Computed values

r2SCAN run on rhombohedral CdAl₄P₄Se (R3m) finished: K/G = 1.98, speed of sound (longitudinal) = 6.51 km/s, sound velocity v_T (shear mode) = 3.58 km/s, mean sound speed = 3.99 km/s, Debye temperature (Θ_D) = 425 K, κ_L,min = 0.97 W/mK
r2SCAN run on BaAu3Ga (I4mm) finished: C11 = 100 GPa, C12 = 39.6 GPa, C13 = 65.3 GPa, C33 = 99.0 GPa, C44 = 16.8 GPa, C66 = 5.1 GPa
r2SCAN run on tetragonal Tl₂CuPdF₆ (I4/mmm) finished: conduction-band effective mass parallel to the ab plane = 1.5 m₀, electron effective mass along c = 2.6 m₀
r2SCAN run on monoclinic Fe₃Ir (P2/m) finished: iridium site moment = 0.89 μ_B